Calculated properties

optB88-vdW//rev-vdW-DF2 gives the reaction Si2H6* → SiH3SiH2* + H* on Si-terminated TaSi2(10-12) precovered with 7.9 Br per nm² (1.53 nm² cell) (remark: the same calculation in rev-vdW-DF2 missed its lab check on clean surfaces' barriers; the layer has a lower arrangement that the search missed; the saddle has no imaginary mode on a rigid slab; the surface itself rearranges; the layer rearranges into a higher form than its reference, and a lower one may exist; may include a further rebuilding of the surface; DFT didn't follow the whole path) an apparent activation energy relative to the gas-phase reactant of 0.75 eV. ωB97M-V/C-PCM//B3LYP-D4 gives the aqueous cleavage of the Si-Si bond of SiH(OSiH3)2-SiH3 (a cluster model of silicon's native oxide) by OH⁻ with N(CH3)4⁺ (3 further explicit waters, etchant at 1 mol/L, its parts already together, associative path) (remark: this method missed its lab check; the change with temperature is unreliable) a log10(k_Eyring/s⁻¹) per bond at 80 °C with 1 mol/L pre-associated etchant of 6.9.